DFT results

At the HSE06+D3 level, cubic CO₂ [Pa3̄] (-1.5% axial strain in the [110] direction) shows an electron effective mass of 0.71 m0.
According to PET-OMat-S (machine-learned potential), TaV2Ni6Mg3 [Cmmm] has a GH of 53.44 GPa, a Young's modulus (Voigt–Reuss–Hill average) of 139.7 GPa, a Poisson's ratio (Hill) of 0.307, a polycrystalline longitudinal elastic wave velocity vl of 5.112 km s⁻¹, a polycrystalline transverse sound velocity of 2.698 km s⁻¹ and a θD from the mean sound velocity of 378.6 K.
According to r2SCAN, PtPdNi3 [Imm2] has a DOS near EF (about ±0.2 eV) of 0.986 states/eV per atom, a spin polarization P close to the Fermi level of -70.22 % and a largest local spin magnetic moment μ_spin of 0.864 μB.
According to HSE06, tetragonal NaIF [I4/mmm] has an atomic volume of 24 A^3/atom.
At the HSE06 level, rhombohedral MnAl₂HfO₆ [R3] (remark: not the ground state) shows an atomic volume of 10 A^3/atom.
At the HSE06 level, tetragonal Sr₂ZrO₂S₂ [I4/mmm] shows a calculated minimum vertical band gap of 3.543 eV and a median energy of optical transitions of 8.017 eV.
At the PBEsol level, rhombohedral Ba₂Au₃ [R3̄m] shows an atomic volume of 30 A^3/atom.
At the PBEsol level, Au6Sn5 [C2/c] (+1.5% biaxial strain in the (001) plane) (remark: doubtful: the k-mesh, or the interpolation on it, may be too coarse) shows a DOS near EF (about ±0.4 eV) of 0.383 states/eV per atom.
According to PBEsol, orthorhombic PbZn₂O₃ [Immm] (remark: without LO-TO splitting) has a maximum zone-center phonon frequency (no LO-TO splitting) of 531 cm-1.
At the HSE06 level, monoclinic InGaAlSb₃ [Cm] (remark: without LO-TO splitting) shows a maximum zone-center phonon frequency (no LO-TO splitting) of 313 cm-1.
According to BEEF-vdW, triclinic ordered Zr₀.₅Ti₀.₅Se₃ [P1̄] (remark: doubtful: it includes the strain energy of another functional's geometry) has an enthalpy of formation of -0.9 eV atom⁻¹.
At the PET-OMat-S (machine-learned potential) level, monoclinic Co₂IrPd [P2₁/m] (remark: without LO-TO splitting) shows a maximum zone-center phonon frequency (no LO-TO splitting) of 246 cm-1.